At the DFT-r2SCAN level, ScHfCo$_{2}$Al$_{4}$ [Amm2] shows a states at the Fermi level per eV per atom of its element (Sc 3d) of 0.71, a states at the Fermi level per eV per atom of its element (Hf 5d) of 0.73, a states at the Fermi level per eV per atom of its element (Co 3d) of 0.85 and a states at the Fermi level per eV per atom of its element (Al 3p) of 0.31.